First-principles data

compound  symmetry  system  theory  remark  surface energy [J/m2]
WS2  P31m  (11-22) surface  r2SCAN+rVV10  -  0.6
MoAs₂Te₂(101̄7)  P6₃/mmc, no. 194  -  r2SCAN+rVV10  may be polar  0.7